First-principles data

r2SCAN predicts that Si substituting for Co at the Σ9 (221)[1-10] symmetric tilt grain boundary in fluorite CoSi2 (substitutional at Co, d = 0.6 Å from the GB plane, antisite coverage 1 per 1.27 nm²) (remark: not checked against measurements) has an energy change on moving the solute from a substitutional site in bulk CoSi2 to the segregation site of -0.01 eV.